Simulation summary

Mg2In6Sn (C2/m, No. 12) by r²SCAN => plasma frequency ω_p 6.66 eV, root-mean-square Fermi velocity 10.1 ×10⁵ m/s, resistivity–mean free path product (ρλ) 12.2 ×10⁻¹⁶ Ω m², smallest intraband plasma frequency 5.86 eV, maximum plasma frequency 7.63 eV, product of bulk resistivity and mean free path (ρ_0λ) along the optimal axis 9.84 ×10⁻¹⁶ Ω m²
LaIr2Si (Cmcm, No. 63) by r²SCAN => plasma frequency ω_p 2.86 eV, root-mean-square Fermi velocity 3.89 ×10⁵ m/s, resistivity–mean free path product (ρλ) 24.7 ×10⁻¹⁶ Ω m², smallest intraband plasma frequency 2.28 eV, maximum plasma frequency 3.64 eV, product of bulk resistivity and mean free path (ρ_0λ) along the optimal axis 16.5 ×10⁻¹⁶ Ω m²
Ti4GeSe8 (R-3m, No. 166) by r²SCAN => plasma frequency ω_p 1.56 eV, root-mean-square Fermi velocity 2.13 ×10⁵ m/s, resistivity–mean free path product (ρλ) 46.6 ×10⁻¹⁶ Ω m², smallest intraband plasma frequency 0.65 eV, maximum plasma frequency 1.86 eV, product of bulk resistivity and mean free path (ρ_0λ) along the optimal axis 33.4 ×10⁻¹⁶ Ω m²
ZrVAl (P4mm) by r²SCAN => plasma frequency ω_p 2.75 eV, root-mean-square Fermi velocity 2.93 ×10⁵ m/s, resistivity–mean free path product (ρλ) 20.5 ×10⁻¹⁶ Ω m², smallest intraband plasma frequency 1.63 eV, maximum plasma frequency 3.16 eV, product of bulk resistivity and mean free path (ρ_0λ) along the optimal axis 16.0 ×10⁻¹⁶ Ω m²
NbS2 (R-3m, No. 166) by r2SCAN+rVV10 => plasma frequency ω_p 4.42 eV, root-mean-square Fermi velocity 4.91 ×10⁵ m/s, resistivity–mean free path product (ρλ) 13.1 ×10⁻¹⁶ Ω m², smallest intraband plasma frequency 1.36 eV, maximum plasma frequency 5.33 eV, product of bulk resistivity and mean free path (ρ_0λ) along the optimal axis 9.09 ×10⁻¹⁶ Ω m²
La2InGe2 (P4/mbm, No. 127) by r²SCAN => plasma frequency ω_p 3.07 eV, root-mean-square Fermi velocity 4.54 ×10⁵ m/s, resistivity–mean free path product (ρλ) 24.6 ×10⁻¹⁶ Ω m², smallest intraband plasma frequency 2.53 eV, maximum plasma frequency 3.94 eV, product of bulk resistivity and mean free path (ρ_0λ) along the optimal axis 14.5 ×10⁻¹⁶ Ω m²
HfRhAs (Pnma, No. 62) by r²SCAN => plasma frequency ω_p 0.80 eV, root-mean-square Fermi velocity 2.83 ×10⁵ m/s, resistivity–mean free path product (ρλ) 241 ×10⁻¹⁶ Ω m², smallest intraband plasma frequency 0.77 eV, maximum plasma frequency 0.84 eV, product of bulk resistivity and mean free path (ρ_0λ) along the optimal axis 223 ×10⁻¹⁶ Ω m²
Sr2Ir (Fm-3m, No. 225) by r²SCAN => plasma frequency ω_p 3.37 eV, root-mean-square Fermi velocity 3.60 ×10⁵ m/s, resistivity–mean free path product (ρλ) 16.4 ×10⁻¹⁶ Ω m²
As3P (Cmcm, No. 63) by r²SCAN => plasma frequency ω_p 2.67 eV, root-mean-square Fermi velocity 8.87 ×10⁵ m/s, resistivity–mean free path product (ρλ) 67.2 ×10⁻¹⁶ Ω m², smallest intraband plasma frequency 1.67 eV, maximum plasma frequency 3.92 eV, product of bulk resistivity and mean free path (ρ_0λ) along the optimal axis 35.3 ×10⁻¹⁶ Ω m²
Sr2Ag4GaAl3 (P-4m2, No. 115) by r²SCAN => plasma frequency ω_p 5.37 eV, root-mean-square Fermi velocity 7.39 ×10⁵ m/s, resistivity–mean free path product (ρλ) 13.1 ×10⁻¹⁶ Ω m², smallest intraband plasma frequency 4.33 eV, maximum plasma frequency 5.82 eV, product of bulk resistivity and mean free path (ρ_0λ) along the optimal axis 10.7 ×10⁻¹⁶ Ω m²
La6Rh2IrN (R3, No. 146) by r²SCAN => plasma frequency ω_p 0.87 eV, root-mean-square Fermi velocity 1.69 ×10⁵ m/s, resistivity–mean free path product (ρλ) 125 ×10⁻¹⁶ Ω m², smallest intraband plasma frequency 0.57 eV, maximum plasma frequency 0.98 eV, product of bulk resistivity and mean free path (ρ_0λ) along the optimal axis 102 ×10⁻¹⁶ Ω m²
ScZrPdAu (F-43m, No. 216) by r²SCAN => plasma frequency ω_p 5.01 eV, root-mean-square Fermi velocity 4.50 ×10⁵ m/s, resistivity–mean free path product (ρλ) 9.12 ×10⁻¹⁶ Ω m²